Pt$_5$GeP in P4/mmm, no. 123 by MACE-MPA-0 (machine-learned potential) -> E$_f$ -0.3 eV atom⁻¹
RuAgCo$_2$Al$_4$ in I4/mmm, no. 139 by RPA@r2SCAN -> E$_f$ -0.4 eV atom⁻¹